Simulation summary

[HSE06] delafossite copper indium oxide, (11-20)-oriented surface, slab thickness = 8.4 Å: calculated minimum vertical band gap = 1.337 eV